First-principles data

In4PAsSb2 (Pmm2); PBEsol; E_f -0.10 eV atom⁻¹
Zr2Pt3Al (R-3m); AM05; E_f -0.99 eV atom⁻¹
ordered Ba0.25Sr0.75O (Cmmm); HSE06; E_f -2.69 eV atom⁻¹
Bi2AsS2 (C2/m); r2SCAN; E_f -0.29 eV atom⁻¹
AgGaSSe (C2/m); LDA (remark: doubtful: it includes the strain energy of another functional's geometry); E_f -0.15 eV atom⁻¹
EuCa2Zn2 (Cmmm); r2SCAN; E_f -0.19 eV atom⁻¹
RbCaSbBr6 (P312); PBEsol; E_f -1.51 eV atom⁻¹
ScCu4Zn (F-43m); r2SCAN+rVV10; E_f -0.23 eV atom⁻¹
HgCdSTe (P3m1); r2SCAN; E_f -0.43 eV atom⁻¹
Ta4GeSiN2 (P-6m2); SCAN (remark: doubtful: it includes the strain energy of another functional's geometry); E_f -0.55 eV atom⁻¹
MgCuInSn (P3m1); LDA; E_f -0.04 eV atom⁻¹
Ta4AlC2As (P-6m2); PBEsol; E_f -0.60 eV atom⁻¹